Simulation summary

With OFR2, we obtain for Pt₃Ge [#221] (on the lattice of Ni3Ge) a density of states within about 0.2 eV of the Fermi level of 0.274 states/eV per atom and a mean Fermi velocity of 4.878 10⁵ m/s.